Calculated properties

[r2SCAN] S substituting for Si at the coincidence interface of C54 TiSi2(001) with bcc Ta(110), one solute per 1.18 nm² of interface, 6:15 commensurate surface cells, twist angle 10.7°, in-plane strains of 1.6% and 0.2% in Ta, axes chosen so that a < b < c (remark: this method missed its lab check; an idealized interface, with no sites tried inside the Ta; the conductor would break within itself first): change in ideal work of separation per segregant atom, Rice-Wang thermodynamic model, segregant on the Ta fracture surface (negative if embrittling) = -1.68 eV, change in ideal work of separation per area, solute remaining on the Ta surface = -0.23 J m-2
[r²SCAN on r²SCAN+rVV10 geometries] amorphous SiOCN with 11 at.% H (Si40O40N18C10H14 model), one HCl molecule, one amorphous cell, at its Si7N2O5 ring bottleneck, nearest atom 1.75 Å from the center in the gas-free matrix, minimum penetrant–matrix distance H–O 1.84 Å (remark: not checked against measurements; the glass is a bond-switching model; for the intact gas, which may also react with the glass): overall permeation barrier along the optimal minimum-energy path (MEP) through the glass, referenced to the isolated gas species = 2.96 eV, migration barrier from the lowest-energy site to the highest saddle point on the most favorable path through the glass = 3.29 eV
[optB88-vdW//rev-vdW-DF2] AlCl3 adsorbed on the Mo(110) surface (remark: the same calculation in rev-vdW-DF2 missed its lab check on binding energies; some starts fell apart, so it may be short-lived): free energy of adsorption with harmonic vibrational contributions at 200 °C and 10 Pa = -1.20 eV, free energy of adsorption with harmonic vibrational contributions at 300 °C and 10 Pa = -0.95 eV, free energy of adsorption with harmonic vibrational contributions at 400 °C and 10 Pa = -0.71 eV
[scalar-relativistic Hartree-Fock] pair of neutral C and Pt atoms in vacuum, zero of energy at infinitely separated atoms, lowest electronic state obtained (remark: not checked against measurements): interaction energy at a separation of 0.5 Å = 724.8 eV, interaction energy at a separation of 0.6 Å = 406.3 eV, interaction energy at a separation of 0.7 Å = 229.4 eV
[PBE0-D3(BJ)/SMD//B3LYP-D4 with no outer waters] aqueous conversion of [Ti(C2O4)(OH)3(H2O)]⁻ (distorted octahedral, singlet, ligand bound by 2 carboxyl O) to [Ti(C2O4)(OH)3]⁻ (trigonal bipyramidal, singlet, ligand bound by 2 carboxyl O), balanced by liquid water; ligand, in any protonation state: oxalate (remark: not checked against measurements): standard-state Gibbs free energy change (25 °C) = -0.7 kJ/mol
[transition-state theory on HSE06-D3(BJ)//r²SCAN+rVV10] a-Si3N4 with an areal density of 4.3 per nm² for NH2 and 4.3 per nm² for NH, reaction N-H* + TiCl4 → N-TiCl3* + HCl at a full inhibitor layer of acetic acid (bound by AcOH + NH2* → C2H3O2* + NH3; 4.3 per nm²), lateral cell area 1.16 nm², under 10 Pa of gas (remark: not checked against measurements; its edge-sharing tetrahedra may be unusually reactive; one patch of a glass that a learned potential made; the slab has a lower form; with estimated vibrations): base-10 logarithm of the per-site net rate in s⁻¹ at 150 °C, assuming no competing reactions = -3.2, base-10 logarithm of the per-site net rate in s⁻¹ at 250 °C, assuming no competing reactions = -2.1, base-10 logarithm of the per-site net rate in s⁻¹ at 350 °C, assuming no competing reactions = -1.8
[LAK on r²SCAN geometries] low-density amorphous structure of InGaZnO4 at 5.53 grams per cubic centimetre, H atom (neighbours Zn at 1.65 Å (which has 3 O), Zn at 1.72 Å (3 O); nearest O at 2.73 and 2.78 Å) at interstitial H (charge -1; as H on metal; nearest metals Zn at 1.7 Å, Zn at 1.7 Å, Ga at 3.3 Å, Zn at 3.5 Å and In at 3.7 Å) (remark: such values missed their lab check, which had only other elements; a learned potential made the glass; usually not the lowest form at this charge): nuclear quadrupole coupling constant C_Q of ²H = 0.059 MHz, asymmetry parameter η of the electric field gradient tensor = 0.45
[r²SCAN on r²SCAN+rVV10 geometries] Ir(111) (clean surface), C atom (bonded to 2 H and 2 C; one of 2 alike) of intact adsorbed (1,3-cyclohexadiene)(methylcyclopentadienyl)iridium, θ = 0.98 nm⁻² (remark: partly dissociated, with a bond stretched by over 18%): Bader charge on C in the ground state = 0.07 e
[PBEsol ΔSCF on r²SCAN+rVV10 geometries] hydroxylated m-HfO2(-111) with terminal and bridging OH coverages of 2.3 and 2.3 nm⁻², surface Hf atom (bonded to 6 O, and to Cl of the adsorbate; 1.6 Å below the adsorbate-free surface's top heavy atom) beside intact adsorbed MoO2Cl2, θ = 0.76 nm⁻² (remark: its lab check passed, but had no case like this; its calibration, in a metal, may not carry over; less sure for a transition metal in a compound): E_B(Hf 4f7/2) (adsorbate-free surface E_vac = 0, calibrated to one experimental line) = 21.13 eV
[DLPNO-CCSD(T)/CBS//B3LYP-D4 plus ωB97M-V/SMD solvation] Si–Sn bond cleavage in SiH2(OH)-SnH3 (a cluster model of SiGeSn) by OH⁻ in aqueous solution, extra explicit waters: 3, etchant: 1 M, mechanism: associative (remark: this method missed its lab check): ΔG(separated reactants → product complex) at 25 °C = -84.0 kJ/mol
[HSE06] HfZrO4 (Pc), Ga on Hf's site, net spin 1 μB at charge 0 and 0 μB at charge -1 (remark: the same atoms are lower as another defect; such barriers missed their lab check, and real ones can be far lower): classical electron capture barrier at charge 0 from the configuration coordinate diagram = 2.31 eV
[transition-state theory on rev-vdW-DF2//r²SCAN+rVV10] bare W(110), reaction [CH3S]* + Mo(CO)6 → [CH3S]Mo(CO)5* + CO at a full inhibitor layer of methanethiol (bound by MeSH → CH3S* + ½ H2; 8.1 per nm²), 1.48 nm² cell, gas at 10 Pa (remark: not checked against measurements; a higher saddle may lie on the way; from a constrained structure, not a true saddle; with estimated vibrations): k_B T² d ln k/dT for the reaction from the adsorbed state at 250 °C = 3.02 eV, log10[k(250 °C)/s⁻¹] for the adsorbed precursor state reacting = -19.2, log10 of the fraction of impinging molecules that react at 250 °C = -33.4